| compound | symmetry | system | method | remark | result |
|---|---|---|---|---|---|
| CaV0.25Rh0.75O3 | Pnma, no. 62 | statistically disordered mixed crystal | r2SCAN+U | - | formation energy -2.24 eV/atom |
| Sc7AsS5 | Cmcm, no. 63 | (010)-oriented surface, half a layer of Sc termination above 2 Sc and 2 S and, on the other side, half a layer of Sc termination above 2 Sc and As | r²SCAN | - | mean surface energy 1.34 J/m²; mean tensile surface stress averaged over directions 0.1 N/m |
| C40 TaSi2 | P6222 | neutral Si vacancy, Si-rich | r²SCAN | - | formation energy 2.02 eV |
| SrNi(SeO4)2 | R-3, no. 148 | (11-212)-oriented surface, O (out of SrNiSe2O6) termination above O, SrNiSe2O5 (out of SrNiSe2O6) and O, from the bulk band edges | r2SCAN+U | - | ionization energy 8.23 eV |
| In2Se5 | Cc, no. 9 | (001)-oriented surface, Se termination above Se and In, from the bulk band edges | HSE | - | ionization energy 5.82 eV |
| MgAg3Zn4 | Immm | (011) surface, ending in half a plane of Zn over Ag | r²SCAN | - | work function 4.24 eV |
| Sr6Mg23 | Fm-3m | (100) surface, ending in 4 Mg over 4 Mg and Sr | r²SCAN | - | work function 3.40 eV |
| ordered Rb0.5Na0.5ZnP | P-3m1, no. 164 | vacancy on the P sublattice | DD-RSH-CAM | further charges may be stable | transition level above valence band (0/-2) 1.63 eV; transition level below conduction band (0/-2) 0.19 eV |